Simulation summary

With PBEsol, we obtain for Nb7C2N5 (Immm) (Immm order with 43% unlike pairs) an E_f of -1.06 eV/atom.